Simulation summary

| compound | space group | theory | remark | result |
|---|---|---|---|---|
| Cu2CdSiTe4 | Aem2, orthorhombic | PET-OMat-S+D3(BJ) (machine-learned potential) | - | Voigt–Reuss–Hill shear modulus 20.13 GPa; Young's modulus (Voigt–Reuss–Hill average) 53.71 GPa; highest phonon frequency at q = 0 for the cell used in the calculation 339.2 cm-1; energy relative to the ordered I-42m structure 22.21 meV atom⁻¹; Poisson's ratio (Hill) 0.334; longitudinal acoustic velocity (polycrystalline average) 3.702 km/s |
| ZrPd8 | I4/mmm, tetragonal | DFT (PBEsol) | - | bulk elastic modulus 198 GPa |
| HfTiGe | P-62m | OFR2 | doubtful: it includes the strain energy of another functional's geometry | heat of formation -0.73 eV atom⁻¹ |
| Ba2AlNbO6 | Fm-3m, cubic | SevenNet-0+D3(BJ) (machine-learned potential) | - | Voigt–Reuss–Hill shear modulus 86.62 GPa; Young's modulus (Voigt–Reuss–Hill average) 219.6 GPa; Poisson's ratio (Hill) 0.268; longitudinal acoustic velocity (polycrystalline average) 6.578 km/s; polycrystalline transverse sound velocity 3.705 km/s; elastic Debye temperature θD 523.1 K |